Computed values

crystal, symmetry, system, theory, remark, result
Ge₅Te₄S, Imm2, electrons in the conduction band, r2SCAN + SOC, "The undoped crystal's own electrons and holes change the coefficient by 10 μV/K or more up to 10¹⁹ per cm³ at 600 K and up to 10²⁰ at 900 K, and the second set's often at heavier doping and lower temperature too. Those values, of which some even have their sign reversed, hang on the gap, and on giving electrons and holes the same relaxation time. r2SCAN usually makes a gap too narrow", thermopower at 900 K for a doping level of 1e+19 cm⁻³ -22 uV/K
AlPtNi₁₄, Amm2, -, r2SCAN + SOC, -, Al orbital magnetic moment (spin quantization axis along c) -0.003 μB; orbital contribution to the Al magnetic moment with spins oriented along the a axis 0.000 μB
AuSrLiS₂, P2/c, Mössbauer signal from 197Au nuclei, r²SCAN, -, ΔEQ(Au) -6.05 mm/s; EFG Vzz (Au) -57.0 ×10²¹ V/m²; quadrupole asymmetry parameter for gold 0.04
CuBiO₂, P2₁/m, -, r2SCAN+rVV10, -, rms atomic displacement of bismuth per Cartesian direction at 0 K 0.032 Å; rms atomic displacement of copper per Cartesian direction at 0 K 0.047 Å; rms atomic displacement of oxygen per Cartesian direction at 0 K 0.059 Å
Au₃TiLa₂Ge₄, P4̄m2, -, r2SCAN + SOC, -, magnetic anisotropy constant K 0.073 MJ/m³; E_MAE 0.096 meV per magnetic atom
hcp iridium, -, Mössbauer signal from 193Ir nuclei, r²SCAN, -, ΔEQ(Ir) 0.22 mm/s; EFG Vzz (Ir) 1.44 ×10²¹ V/m²; quadrupole asymmetry parameter for iridium 0.00
IrNi₂Zr, P4/mmm, -, r²SCAN, -, quadrupole asymmetry parameter for nickel 0.08
Pt₂YCa₂, P4/mbm, -, r²SCAN, -, EFG Vzz (Pt) -22.8 ×10²¹ V/m²; quadrupole asymmetry parameter for platinum 0.66
Pd₃IrNi₄, I4/mmm, -, r2SCAN + SOC, -, Ir orbital magnetic moment (spin quantization axis along c) 0.192 μB; orbital contribution to the Ir magnetic moment with spins oriented along the a axis 0.208 μB
ZnCo₅, P6̄2m, -, r2SCAN + SOC, -, magnetic anisotropy field HK 2.7 T
Sr6TiO8, Fm-3m, "Cl on O's site, site 24e at 0.2 0 0, in the growth that favours it most", r2SCAN with HSE06 band edges, further charges may be stable, E_form at the VBM (q = 0) -0.01 eV
OsCsC₃O₃Cl₃, P2₁/c, -, r²SCAN, -, EFG Vzz (Os) 6.67 ×10²¹ V/m²; quadrupole asymmetry parameter for osmium 0.24
AuNiBa₃, C2/m, Mössbauer signal from 197Au nuclei, r2SCAN+rVV10, -, ΔEQ(Au) 0.86 mm/s; EFG Vzz (Au) 8.05 ×10²¹ V/m²; quadrupole asymmetry parameter for gold 0.24
Ga₂Ir₄CrSc, P4/mmm, -, r²SCAN, -, EFG Vzz (Cr) -0.12 ×10²¹ V/m²
BaCaGa, C2/m, -, r²SCAN, -, electronic density of states at the Fermi level N(EF) 0.54 per eV per atom
Ni₂EuSi₂, I4/mmm, -, r2SCAN+U, -, TN 65 K; mean-field transition temperature TMF 87 K; paramagnetic Curie–Weiss temperature 16 K; width of the magnon spectrum 8.8 meV; spin-wave velocity vsw (maximum) 2.7 km/s
cubic YPd₃(110) on trigonal SiO₂(011̄1), -, -, r2SCAN+rVV10, this method failed a lab check: work of separation, work per unit area to separate the interface into two free surfaces 1.51 J/m²
GaAl3Sb4, P-43m, "interstitial Al, in the growth that favours it most", r2SCAN+rVV10 with HSE06 band edges, further charges may be stable, E_form at the VBM (q = +1) 0.95 eV; E_form at the VBM (q = 0) 2.06 eV
AgLa₃C, C2/m, -, r²SCAN, -, ρλ along the worst axis 50.1 ×10⁻¹⁶ Ω m²
RuV₂Ti₂, I4/mmm, -, r2SCAN + SOC, -, μ_orb of V (spins ∥ [110]) -0.021 μB
orthorhombic calcium metagermanate perovskite, -, "native Ge interstitial, under the most favorable growth conditions for the defect", r2SCAN with HSE06 band edges, further charges may be stable, E_form at the VBM (q = +4) -4.15 eV; E_form at the VBM (q = +3) -1.58 eV; E_form at the VBM (q = +2) 0.67 eV
RuCoY, Imma, -, r2SCAN + SOC, -, orbital contribution to the Co magnetic moment with spins oriented along the a axis 0.079 μB
Ga₃Ni₁₂Cr, P4/mmm, -, r2SCAN + SOC, -, magnetic anisotropy constant K -0.099 MJ/m³; E_MAE -0.11 meV per magnetic atom
baddeleyite (zirconium dioxide), -, Ca–N complex (Ca_Zr–N_O), HSE, the host may rearrange around Ca_Zr–N_O(0), Eb (positive if bound) for Ca_Zr′′ + N_O•• -> (Ca_Zr-N_O)× 1.26 eV
Sc₂BaSi₃O₁₀, P2₁/m, vacancy on the Ba sublattice, DD-RSH-CAM, -, ε(2+/+) − Ev 1.68 eV
FeZr₂, C2/m, -, r2SCAN + SOC, -, magnetic anisotropy constant K 0.38 MJ/m³; E_MAE 0.14 meV per magnetic atom
Co₃YO₆, C2/m, positive charge carriers (holes), HSE06 + SOC, -, thermopower at 600 K for a doping level of 1e+18 cm⁻³ 814 uV/K; thermopower at 600 K for a doping level of 1e+19 cm⁻³ 615 uV/K; thermopower at 600 K for a doping level of 1e+20 cm⁻³ 417 uV/K; thermopower at 600 K for a doping level of 1e+21 cm⁻³ 220 uV/K
Np(HPO3)2, P-3m1, -, r2SCAN+rVV10, -, calculated minimum direct band gap 1.71 eV
Zn₃Au₄Mg, P4/mmm, Mössbauer signal from 197Au nuclei, r²SCAN, -, ΔEQ(Au) 0.38 mm/s; EFG Vzz (Au) 3.33 ×10²¹ V/m²; quadrupole asymmetry parameter for gold 0.64
IrLa₃C₄, C2/m, -, r²SCAN, -, EFG Vzz (Ir) -59.8 ×10²¹ V/m²; quadrupole asymmetry parameter for iridium 0.22; Ir NQCC (absolute value) 1179 MHz; highest nuclear quadrupole resonance frequency of iridium 594 MHz
PtEuGe₃, I4mm, -, r²SCAN, -, EFG Vzz (Pt) -7.07 ×10²¹ V/m²; quadrupole asymmetry parameter for platinum 0.00
IrCo₄Fe₃, P4/mmm, Mössbauer signal from 193Ir nuclei, r²SCAN, -, ΔEQ(Ir) 0.31 mm/s; EFG Vzz (Ir) 1.99 ×10²¹ V/m²; quadrupole asymmetry parameter for iridium 0.00